Simulation summary

With HSE06, we obtain for Cs2HgB9Se9 (P-1) a calculated least direct gap of 2.88 eV, a calculated band gap with spin-orbit coupling of 2.86 eV and a calculated least direct gap with spin-orbit coupling of 2.88 eV.
With r2SCAN+rVV10, we obtain for C$_{9}$H$_{6}$O$_{2}$ (P$\bar{1}$) an electron density of states mass of 4.5 m_e, an effective density of conduction states at 300 K of 2.4e+20 per cm³, a distance to the next conduction band of 0.03 eV, a hole mass of 3.7 m_e, a hole density of states mass of 4.2 m_e and an effective density of valence states at 300 K of 2.1e+20 per cm³.
With r2SCAN+U, we obtain for Ba2Gd2Co4O11 (P2/m) an electrons per atom (filled shells, Ba 5p) of 5.9, a band centre from the Fermi level (filled shells, Ba 5p) of -11.66 eV, an electrons per atom (filled shells, Gd 5d) of 1.1, a band centre from the Fermi level (filled shells, Gd 5d) of -3.78 eV, an electrons per atom (filled shells, Gd 4f) of 7.1 and a band centre from the Fermi level (filled shells, Gd 4f) of -3.91 eV.
Calculations on CuMg$_{3}$Y (I4mm) with r²SCAN yield a wavelength (dip in reflectance) of 550 nm and a reflectance (dip in reflectance) of 57 %.
Calculations on VTa$_{9}$O$_{25}$ (I$\bar{4}$) with r²SCAN yield a mean electron effective mass of 2.70 m_e.
Calculations on Cs2TlCrCl6 (Fm-3m) with r2SCAN+U+rVV10 yield a sizes of spin moments (with spin-orbit coupling, Cr) of 2.77 μB.
Calculations on TaTi$_{2}$Sc$_{3}$N$_{6}$ (C2/m) with r²SCAN yield an electrons per atom (filled shells, Sc 3d) of 1.6, a band centre from the Fermi level (filled shells, Sc 3d) of -4.28 eV, an electrons per atom (filled shells, Ti 3d) of 2.4, a band centre from the Fermi level (filled shells, Ti 3d) of -3.81 eV, an electrons per atom (filled shells, Ta 5d) of 3.0 and a band centre from the Fermi level (filled shells, Ta 5d) of -4.93 eV.
With r²SCAN, we obtain for Ir$_{2}$V$_{3}$Ti$_{3}$ (R32) a sizes of spin moments (with spin-orbit coupling, V) of 0.71 μB.
With r²SCAN, we obtain for Na$_{4}$VO$_{5}$H (Pnma) a field gradient Vzz (V) of 1.94 ×10²¹ V/m², a field gradient's asymmetry (V) of 0.17, a quadrupole coupling size (V) of 2.44 MHz, a highest NQR line (V) of 0.521 MHz, a field gradient Vzz (H) of 4.58 ×10²¹ V/m² and a field gradient's asymmetry (H) of 0.00.
Calculations on YMgPt4 (F-43m) with r²SCAN yield an elastic constant (C11) of 248 GPa, an elastic constant (C12) of 142 GPa and an elastic constant (C44) of 81.0 GPa.
With r²SCAN, we obtain for Zn$_{2}$Au$_{2}$AgCa (P$\bar{3}$m1) a resistivity times mean free path along worst axis of 20.2 ×10⁻¹⁶ Ω m².
With r²SCAN, we obtain for ZrNbPt4 (C2/m) a states at the Fermi level of 0.30 per eV per atom.